Simulation summary

When clinopyroxene magnesium metagermanate in C2/c, No. 15 is calculated with LDA, the hole effective mass m_h* harmonically averaged over directions is 1.918 m₀. When tetragonal InAlN2 in P-4m2, No. 115 is calculated with revTPSS, the hole effective mass m_h* harmonically averaged over directions is 0.319 m₀. When cubic potassium hexabromotellurate is calculated with r²SCAN, the hole effective mass m_h* harmonically averaged over directions is 1.491 m₀. When rhombohedral Ag3AsO3 in R3c, No. 161 (+2% biaxial strain in the (0001) plane) is calculated with PBEsol, the hole effective mass m_h* harmonically averaged over directions is 1.168 m₀, the E(ε) − E(0) is 2.934 meV/atom and the mean biaxial stress (tension positive) is 1.782 GPa.